Within HSE06-D3//r²SCAN+rVV10, CF<sub>2</sub> on GaN(10-10) capped by one F per surface Ga and one H per surface N (not dissociated, surface concentration 1.01E14 cm-2) (remark: not checked against measurements; at best metastable, as a reacted form is lower in r2SCAN+rVV10; a bond of the surface opens) is found to have an adsorption energy (negative if bound) of -1.02 eV.
the saddle point for gas-phase formation of Rh(GeH₂Cl)Cl₂ from RhCl₃ and GeH₂ by insertion (step 2 of the 2-step path with 2S+1 = 1) was studied in ωB97X-D3(BJ), where its Rh-Cl distance (bond that the reaction breaks) equals 3.08 Å, its Rh-Cl Mayer bond order (bond that the reaction breaks) equals 0.17, its Rh-Ge distance (bond that the reaction forms) equals 2.30 Å, its Rh-Ge Mayer bond order (bond that the reaction forms) equals 0.91, its Ge-Cl distance (bond that the reaction forms) equals 2.18 Å and its Ge-Cl Mayer bond order (bond that the reaction forms) equals 0.92.
Within transition-state theory on PBEsol with r²SCAN+rVV10's prefactor, a single Rh adatom at a densely packed step edge of Pt(100) (remark: the same calculation in r2SCAN+rVV10 missed its lab check on barriers; functionals disagree on its spin) is found to have a rate per path of hopping on the terrace (25 °C) of 2.1e-08 s⁻¹, a rate per path of hopping on the terrace (100 °C) of 0.00024 s⁻¹, a rate per path of hopping on the terrace (250 °C) of 9.9 s⁻¹ and a rate per path of hopping on the terrace (400 °C) of 3600 s⁻¹.
Within LDA, TiO<sub>2</sub> in the rutile structure with Ti partially replaced by Mg and Sb (1 and 2, respectively, in 16 formula units) (lowest-energy arrangement found, fully relaxed cell, space group Fmm2, ideal rutile cell axes a ≤ b, monodomain at 0 K, strain held fixed) (remark: the same calculation in r2SCAN+rVV10 missed its lab check; the rutile cell can't hold a distortion that may lower it; a very soft mode makes the permittivity uncertain along one axis; functionals disagree on whether it's polar; undoped rutile TiO2 comes out much too soft) is found to have a mean static permittivity of 520, a static permittivity along a of 550, a static permittivity along b of 550 and a static permittivity along c of 476.
Ru at the fcc Rh Σ9 (114)[1-10] symmetric tilt GB (solute swapped for a Rh atom 0.7 Å from the plane of the boundary, one per 1.23 nm² of boundary area) was studied in r2SCAN (remark: this method missed its lab check), where its segregation energy from a substitutional site in bulk Rh (negative if bound) equals -0.04 eV.
Zn<sub>Ge</sub> in argutite (GeO<sub>2</sub>) (charge +1, spin 3/2, about C2h symmetry, nucleus: Ge with 6 O at 1.82 to 1.93 Å, 1.93 Å from the atom with the most spin, mean of 2 alike) was studied in PBEsol on HSE06 geometries (remark: another electronic state than HSE06's; not a gapped ground state in this method; the isotropic part lacks core polarization), where its isotropic ⁷³Ge hyperfine coupling a equals 4.18 MHz and its axial ⁷³Ge hyperfine coupling b (A∥ = a + 2b) equals -0.05 MHz.
the gas-phase dissociative electron attachment e⁻ + GeCl2(OiPr) → GeCl(OiPr)⁻ + Cl was studied in CCSD(T)//ωB97X-D3(BJ) (remark: not checked against measurements), where its thermochemical threshold energy at 0 K equals 0.99 eV.
Within ωB97M-V/C-PCM//B3LYP-D4, aqueous-phase Si–N bond breaking by HF in silicon nitride modeled by the Si(NH<sub>2</sub>)<sub>2</sub>(OH)-NHSiH<sub>3</sub> cluster (1 extra explicit H2O, etchant concentration 1 mol/L, stepwise via adduct) (remark: this method missed its lab check; the change with temperature is unreliable; probably overstates the barrier, as another protonated group would leave first; ωB97M-V's Si-N barriers are far below those from measured etch rates) is found to have a log10 of the Eyring rate per bond in s⁻¹ (80 °C, 1 mol/L of etchant) of 1.1.
An O atom (neighbours Ga at 1.93 Å (which has 5 O), In at 2.11 Å (6 O), In at 2.18 Å (5 O); 1.87 Å from the defect) at an O vacancy (charge +2; the missing O was bonded to 3 In and 1 Ga; nearest metals Ga at 2.1 Å, In at 2.2 Å, In at 2.6 Å, In at 2.6 Å and Ga at 3.3 Å) in amorphous In-Ga-O with In:Ga = 2:1 (1 eV broadening, energies calibrated against the measured ZnO peak) was studied in LAK with a full core hole on r²SCAN geometries (remark: not checked against measurements; a learned potential made the glass), where its peak cross-section of the O K-edge absorption (1st of 3 peaks) equals 1.04 Mb, its peak cross-section of the O K-edge absorption (2nd of 3 peaks) equals 0.68 Mb and its peak cross-section of the O K-edge absorption (3rd of 3 peaks) equals 0.42 Mb.
Ca on C's site in 4H-SiC (P63mc) (4H polytype, hexagonal (h) C site, charge +3, 1 unpaired electron, Ca relaxed off the site, no free-carrier scattering, averaged over directions) was studied in PBEsol (partly with r²SCAN force constants) + T-matrix and Boltzmann transport (remark: the same calculation in r2SCAN missed its lab check on dopants that give free carriers; the defect's scattering is probably a little low; leaves out scattering by the defect's spin or reorientation; may not be converged in the phonon mesh; rough, as its electronic state depends on the k-points), where its threshold defect concentration (lowering the lattice thermal conductivity at 300 K by 10%) equals 1.8e+18 cm⁻³ and its threshold defect concentration (lowering the lattice thermal conductivity at 300 K by 50%) equals 2.8e+19 cm⁻³.
Within HSE06 ΔSCF on r²SCAN+rVV10 geometries, an O atom (in C9H21O3Ti; bonded to C and Ti; accepting an H bond from O; one of 3 alike) of the adsorbed product of the step O-H* + Ti(OiPr)4 → O-Ti(OiPr)3* + iPrOH on hydroxylated α-Al<sub>2</sub>O<sub>3</sub>(0001) (15.3 bridging OH/nm²) (coverage 0.73 × 10¹⁴ cm⁻²) (remark: not checked against measurements; the product may have lower forms) is found to have a core-level O 1s binding-energy shift (relative to O bonded to C and Ti in gaseous Ti(OiPr)4) of -1.49 eV.
Within r²SCAN+rVV10, Fe_3 on the α-cristobalite SiO<sub>2</sub>(101) surface, surface F concentration 4.9 nm⁻² (remark: this method missed its lab check; reactions weren't searched for, so a lower one may exist) is found to have an energy of a form that breaks surface bonds, relative to the lowest intact form of -0.86 eV.
Within HSE06 on r²SCAN geometries, an O atom (of a hydroxyl; neighbours Zn at 2.03 Å (which has 5 O), Zn at 2.19 Å (3 O), Zn at 2.19 Å (5 O); H at 0.977 Å; 0.98 Å from the defect) at interstitial H (charge -1; as a hydroxyl; nearest metals Zn at 2.5 Å, Zn at 2.6 Å, Zn at 2.7 Å, Zn at 2.7 Å and Zn at 2.8 Å) in amorphous In-Zn-O with In:Zn = 1:3 (remark: such values missed their lab check; a learned potential made the glass; it may ionize in a larger cell; metals trap two of the electrons, and in HSE06 such forms are almost never as stable as charge +1; includes a lasting rearrangement of the glass) is found to have a quadrupole coupling C_Q of ¹⁷O of -5.59 MHz and a field-gradient asymmetry η of 0.63.
Within CCSD(T)//ωB97X-D3(BJ), the gas-phase dissociative ionization e⁻ + BH(NMe2) → BH + NMe2⁺ (rearranged) + 2 e⁻ (remark: not checked against measurements) is found to have a thermochemical threshold energy at 0 K of 10.28 eV.
Within ωB97M-V//ωB97X-D3(BJ), gaseous Cr(C6H6) (name: (benzene)chromium) is found to have a Cr 4s share of the extra electron's orbital in the fragmented anion of 95 %, a share of the extra electron's orbital in the fragmented anion that lies outside the free atoms' occupied shells of 5 % and a root-mean-square radius of the extra electron's orbital in the fragmented anion of 2.8 Å.
the silicon adatom on the molybdenum/silicon-terminated (103) face of MoSi<sub>2</sub> (C11b) (non-reconstructed surface) was studied in r2SCAN (remark: not checked against measurements; may include the magnetism of the slab's underside; this ideal face wouldn't be stable in equilibrium; may not be converged with the cell's size), where its effective formation energy (against the bulk, stoichiometric crystal at 300 °C) equals -0.12 eV.